Calculated properties

Calculations on Ti5In11 (space group P4mm) with PET-OMAD-S (machine-learned potential) yield a bulk modulus of 86 GPa.

With PET-OMat-S (machine-learned potential), we obtain for beta1-K2ThF6 a bulk modulus of 43 GPa.

Calculations on RbPbAs (space group P63mc) with DFT (PBEsol) yield a bulk modulus of 23 GPa.

Calculations on Fe3PdTe8 (space group C2/m) with MACE-MPA-0 (machine-learned potential) yield a bulk modulus of 35 GPa.

With r2SCAN meta-GGA, we obtain for HfTi2PdNi3P4 (space group Pm) a bulk modulus of 169 GPa.

Calculations on Ti3Co4Ag (space group R-3m) with PET-OMat-S (machine-learned potential) yield a bulk modulus of 161 GPa.

With DFT (PBEsol), we obtain for BaAgAlF6 (space group P312) a bulk modulus of 57 GPa.

Calculations on Pd2CoIn (space group P4/mmm) with DFT (PBEsol) yield a bulk modulus of 166 GPa.

With MACE-MPA-0 (machine-learned potential), we obtain for NbMn2Ga (space group Fm-3m) a bulk modulus of 173 GPa.

Calculations on LaY2Lu3O9 (space group Cm) with MACE-MPA-0 (machine-learned potential) yield a bulk modulus of 141 GPa.

Calculations on Sn2CdS3 (space group Cmmm) (Cmmm order) with DFT (PBEsol) yield a bulk modulus of 66 GPa.

With DFT (PBEsol), we obtain for NbCuAl (space group Imma) (on the lattice of ZrCuAl) a bulk modulus of 105 GPa.

With MACE-MPA-0 (machine-learned potential), we obtain for VIr4Si5 (space group P3m1) a bulk modulus of 176 GPa.

With PET-MAD-S 1.6 (machine-learned potential), we obtain for Sr4Li4AsPBi2 (space group P-6m2) a bulk modulus of 36 GPa.

Calculations on Se2Br (space group C2/m) (on the lattice of Se2Cl) with SevenNet-l3i5+D3(BJ) (machine-learned potential) yield a bulk modulus of 64 GPa.

With PET-OMAD-S (machine-learned potential), we obtain for HfTa3CN2 (space group Imm2) a bulk modulus of 272 GPa.

With DFT (PBEsol), we obtain for VSiO2 (space group R-3m) a bulk modulus of 201 GPa.

Calculations on Li2CaGeSe4 (space group I-42m) with r2SCAN meta-GGA yield a bulk modulus of 38 GPa.

Calculations on Ta2Ir (space group I4/mmm) with DFT (PBEsol) yield a bulk modulus of 259 GPa.

Calculations on Al6N5Sb (space group R3) with vdW-DF2 yield a bulk modulus of 122 GPa.

Calculations on Heusler LuNi2Sn (space group Fm-3m) (on the lattice of UNi2Sn) with DFT-LDA yield a bulk modulus of 120 GPa.

Calculations on Sr2LuNbO6 (space group C2/m) with r2SCAN meta-GGA yield a bulk modulus of 155 GPa.

With PET-OMat-S (machine-learned potential), we obtain for Sc2Zr3Co2 (space group C2/m) a bulk modulus of 86 GPa.

Calculations on Cd4Hg2SeTe5 (space group Cm) with Stillinger-Weber (force field) yield a bulk modulus of 44 GPa.